DFT results

With SevenNet-0 (machine-learned potential), we obtain for Au1 La1 Pd2 (R3m) a frequency of the lowest Γ-point optical mode (negative values denote imaginary frequencies) of 41.55 cm⁻¹.

With HSE06, we obtain for ordered ZnS<sub>0.5</sub>Te<sub>0.5</sub> (P3m1) a cell length a of 4.095 Å, a c-axis lattice parameter of 20.11 Å, a crystal density of 4.955 g/cm^3, a mean NN distance of 2.442 Å, a minimum distance from S to its nearest neighbors of 2.336 Å and a first-shell S bond distance (max.) of 2.457 Å.

With PBEsol, we obtain for Hf3Co4Zn (R-3m) a mean density of states in a window of roughly ±0.2 eV centred on E<sub>F</sub> of 0.548 states/eV per atom, a spin polarisation near the Fermi level of 28.27 %, a shear modulus (VRH average) of 66.86 GPa, a polycrystalline Young's modulus (Hill) of 177.7 GPa, an elastic stiffness c11 of 271.8 GPa and an elastic stiffness c12 of 131.2 GPa.

With r2SCAN, we obtain for MgScTiCSn (Pmmm) (+1.5% uniaxial strain along [010]) (remark: without LO-TO splitting) a highest Γ-point phonon frequency of 567 cm⁻¹.

Calculations on Cd3 O5 Sr2 (Immm) with r2SCAN yield a frequency of the lowest Γ-point optical mode (negative values denote imaginary frequencies) of -153.2 cm⁻¹.

Calculations on As4 Bi1 Ga3 In2 (I-4m2) with PET-MAD-S 1.6 (machine-learned potential) yield a bulk modulus B of 55 GPa.

Calculations on Ir3 Ni1 Ru2 Sc6 (C2/m) (+2% uniaxial deformation along [010]) with PBEsol yield a mean density of states in a window of roughly ±0.4 eV centred on E<sub>F</sub> of 0.354 states/eV per atom, a strain energy per atom of 4.187 meV/atom and a uniaxial normal stress (compression negative) of 4.018 GPa.

Calculations on Pt8 Sc1 (I4/mmm) with r²SCAN-L yield a formation enthalpy of -0.49 eV per atom.

With PET-OMat-S (machine-learned potential), we obtain for Ba4AsI5 (C2/m) a shear modulus (VRH average) of 5.86 GPa, a polycrystalline Young's modulus (Hill) of 14.81 GPa, a ν<sub>H</sub> of 0.263, a longitudinal wave speed c<sub>L</sub> in a polycrystal of 2.111 km/s, a polycrystalline shear wave velocity of 1.198 km/s and a Debye temperature from elastic wave velocities of 106.8 K.

Calculations on Ga1 N1 O1 Zn1 (Pmc2<sub>1</sub>) (using the ZnAlNO cell parameters) with revPBE0 yield a computed direct gap E<sub>g</sub>,dir of 3.677 eV.

With PBEsol, we obtain for Cu1 Rh3 Ti4 (P4/mmm) a mean density of states in a window of roughly ±0.2 eV centred on E<sub>F</sub> of 1.067 states/eV per atom.

With LDA, we obtain for B1 C2 Hg2 (I4/mmm) a mean density of states in a window of roughly ±0.2 eV centred on E<sub>F</sub> of 0.245 states/eV per atom.